Calculated properties

formula  space group  system  theory  remark  result
diamond cubic Si  Fd-3m  Zn on Si's site, net spin 1 μB at charge -1 and 0 μB at charge -2  r2SCAN  this level is far from its measurements; from an extrapolated curve; such values missed their lab check  relaxation energy in charge state -1, from the equilibrium geometry of charge state -2 0.05 eV; Huang-Rhys parameter for charge state -1, from the relaxed geometry of charge state -2 2.2
rutile GeO2  P42/mnm  Pd on Ge's site, net spin 0 μB at charge 0 and 1 μB at charge -1  r2SCAN  such values missed their lab check  relaxation energy in charge state 0, from the equilibrium geometry of charge state -1 0.95 eV; Huang-Rhys parameter for charge state 0, from the relaxed geometry of charge state -1 13; effective phonon energy at charge 0, 0/-1 configuration coordinate 66 meV; relaxation energy in charge state -1, from the equilibrium geometry of charge state 0 0.97 eV; Huang-Rhys parameter for charge state -1, from the relaxed geometry of charge state 0 13; effective phonon energy at charge -1, 0/-1 configuration coordinate 66 meV
alpha-Al2O3  R-3c  Au on Al's site, net spin 0 μB at charge +2 and 1 μB at charge +1  r2SCAN  such values missed their lab check  relaxation energy in charge state +2, from the equilibrium geometry of charge state +1 1.12 eV; Huang-Rhys parameter for charge state +2, from the relaxed geometry of charge state +1 17; effective phonon energy at charge +2, +2/+1 configuration coordinate 57 meV; relaxation energy in charge state +1, from the equilibrium geometry of charge state +2 1.27 eV; Huang-Rhys parameter for charge state +1, from the relaxed geometry of charge state +2 20; effective phonon energy at charge +1, +2/+1 configuration coordinate 55 meV
wurtzite GaN  P63mc, #186  Sc_Ga–F_i center, net spin 0 μB at charge +1 and 1 μB at charge 0  HISS  the same atoms are lower as another defect; a lower electronic state was found; one charge is never the lowest (negative U); from an extrapolated curve; such values missed their lab check  relaxation energy in charge state 0, from the equilibrium geometry of charge state +1 4.33 eV